DFT results

Formula	Symmetry	System	Theory	Result
PtNi2Cu5	I4/mmm	(100) surface, 3.6 Å film	hybrid DFT (HSE06)	net spin moment 0.25 Bohr magnetons per atom
Ir3W(100) slab	Pmmn	8.7 Å slab	DFT (PBEsol)	E_surf 2.99 J m-2
TcBr3	Pmmn	-	optPBE-vdW	N(E) within ~0.4 eV of E_F 0.915 states/eV per atom
S2SnZn	-	Cu_Zn in a sheet, 1-in-8 replacement	hybrid DFT (HSE06)	computed width of the largest electronic gap close to E_F 1.618 eV; computed HOMO-LUMO gap 0.792 eV; total spin magnetic moment of the cell 1 μB; largest local magnetic moment (spin contribution) 0.326 μB
FePt2Zn	P4/mmm	(110) surface, 7.8 Å film	DFT (r2SCAN)	E_surf 2.04 J m-2
Cu3O5Sr2	Cmmm	As_Cu (site 1 of 2), 1-in-12 replacement	DFT (r2SCAN)	N(E) within ~0.4 eV of E_F 0.205 states/eV per atom
IrNiO4	-	(010) film, about 12 Å thick ({110} on the underlying tetragonal axes)	hybrid DFT (HSE06)	N(E) within ~0.2 eV of E_F 0.143 states/eV per atom; electron spin polarization in an energy window around E_F 44.32 %; largest local magnetic moment (spin contribution) 1.456 μB
Ga5Mg6N	R-3c	-	GAM	N(E) within ~0.4 eV of E_F 0.283 states/eV per atom
AsLa8S3Sb4	C2/m	-	MACE-MPA-0 (machine-learned potential)	G_H 33.75 GPa; polycrystalline Young's modulus (Hill) 85.11 GPa; highest phonon frequency at q = 0 for the cell used in the calculation 191.2 1/cm; enthalpy of mixing ΔH_mix from the R-3m end members La8As5S3 and La8Sb5S3 17.90 meV/atom; ν_H 0.261; longitudinal wave speed c_L in a polycrystal 4.181 km s⁻¹
Ti2MnPd9	P4/mmm	Mg substituting for Mn, 1 in 4	PET-OMat-S (machine-learned potential)	substitutional energy -1.03 eV
Mg2TiGa	P4/mmm	neutral Ga-on-Mg antisite, 32-atom cell	r2SCAN+rVV10	N(E) within ~0.4 eV of E_F 0.495 states/eV per atom
CoGeU(010) slab	Pnma	4.3 Å slab	DFT (r2SCAN)	net spin moment 0.11 Bohr magnetons per atom